Computed values

Task: estimate the r2SCAN result for LiSrN [Pnma].
Answer: Sr NQCC (absolute value) 58.6 MHz, highest-frequency Sr NQR line 9.65 MHz, electric field gradient V_zz at N 0.76 ×10²¹ V/m², (V_xx − V_yy)/V_zz at the N site 0.50, N NQCC (absolute value) 0.376 MHz and highest-frequency N NQR line 0.329 MHz

Q: What does r²SCAN+rVV10 give for SrCsPS4 [P2_1/m]?
A: The Sr NQCC (absolute value) is 28.9 MHz, the highest-frequency Sr NQR line is 4.67 MHz, the electric field gradient V_zz at P is 0.92 ×10²¹ V/m² and the (V_xx − V_yy)/V_zz at the P site is 0.57.